Calculated properties

compound & symmetry & measured & theory & result \\
\hline
NaBa2BiO & P4/mmm & - & r2SCAN+rVV10 & crystallographic density D_x 6.01 g/cc; formation energy with respect to competing phases 13 meV/atom; cohesive energy (E_coh) 3.90 eV per atom \\
As5Rh3W & P-6m2 & - & r2SCAN+rVV10 & crystallographic density D_x 8.87 g/cc; formation energy with respect to competing phases 380 meV/atom; cohesive energy (E_coh) 4.70 eV per atom; DOS at E_F 0.40 per eV per atom \\
dimolybdenum carbide & P-31m & Mo2C (hexagonal close-packed L'3, P63/mmc): density 9.18 g/cm³ (293 K, experimental); Mo2C (β, hexagonal, P63/mmc): cohesive energy 7.18 eV per atom (atomization energy from thermochemical data at 298 K) & r²SCAN & crystallographic density D_x 9.07 g/cc; formation energy with respect to competing phases 19 meV/atom; cohesive energy (E_coh) 6.41 eV per atom; DOS at E_F 0.64 per eV per atom \\
GeInNi & Pnma & - & r²SCAN & crystallographic density D_x 8.10 g/cc; cohesive energy (E_coh) 3.77 eV per atom; DOS at E_F 0.296 per eV per atom \\
Al4LaRhSi2 & I4mm & - & r²SCAN & crystallographic density D_x 4.61 g/cc; formation energy with respect to competing phases 96 meV/atom; cohesive energy (E_coh) 4.72 eV per atom; DOS at E_F 0.26 per eV per atom \\
Sb8Sm5Th3 & R-3m & - & r2SCAN+rVV10 & crystallographic density D_x 7.98 g/cc; formation energy with respect to competing phases 0 meV/atom; DOS at E_F 0.39 per eV per atom \\
Gd3O4 & C2/m & - & r²SCAN & crystallographic density D_x 8.17 g/cc; formation energy with respect to competing phases 40 meV/atom; cohesive energy (E_coh) 6.85 eV per atom; DOS at E_F 0.04 per eV per atom \\
AlSbO4 & P-421m & - & r²SCAN & crystallographic density D_x 5.76 g/cc; formation energy with respect to competing phases -106 meV/atom; cohesive energy (E_coh) 5.23 eV per atom \\
Al3CrRu & I4mm & - & r²SCAN & crystallographic density D_x 5.52 g/cc; formation energy with respect to competing phases 98 meV/atom; cohesive energy (E_coh) 4.57 eV per atom; DOS at E_F 0.23 per eV per atom \\
Cs2Ga6Ge3Te14 & P-3m1 & density 5.309 g/cm³ (trigonal, X-ray density) & r2SCAN+rVV10 & crystallographic density D_x 5.26 g/cc; formation energy with respect to competing phases -42 meV/atom; cohesive energy (E_coh) 3.18 eV per atom \\
BiMoO3 & P21/c & - & r2SCAN+rVV10 & crystallographic density D_x 7.90 g/cc; formation energy with respect to competing phases 93 meV/atom; cohesive energy (E_coh) 5.11 eV per atom; DOS at E_F 0.29 per eV per atom \\
O7W2Zr & P63mc & - & r2SCAN+rVV10 & crystallographic density D_x 6.74 g/cc; formation energy with respect to competing phases 262 meV/atom; cohesive energy (E_coh) 6.74 eV per atom; DOS at E_F 0.04 per eV per atom \\
Se5SiV2 & P1 & - & r2SCAN+rVV10 & crystallographic density D_x 4.67 g/cc; formation energy with respect to competing phases 45 meV/atom; cohesive energy (E_coh) 4.30 eV per atom; DOS at E_F 0.19 per eV per atom \\
O6Ru2Ti & Cmmm & - & r²SCAN & crystallographic density D_x 6.07 g/cc; formation energy with respect to competing phases 31 meV/atom; cohesive energy (E_coh) 5.69 eV per atom; DOS at E_F 0.30 per eV per atom \\
Fe20O32Ti & R32 & - & r2SCAN+U & crystallographic density D_x 4.74 g/cc; formation energy with respect to competing phases 45 meV/atom \\
CMn2Tc & Pnma & - & GGA-PBEsol & crystallographic density D_x 9.30 g/cc; formation energy with respect to competing phases 61 meV/atom; DOS at E_F 0.94 per eV per atom \\